First-principles data

Q: What does BEEF-vdW give for the Y-Sc-Ni compound Y2ScNi9 (space group No. 166)?
A: The DOS within ~0.4 eV of EF is 0.977 states/eV per atom, the spin polarization P close to the Fermi level is -6.43 % and the largest single-site spin moment (m_max) is 0.081 μ_B.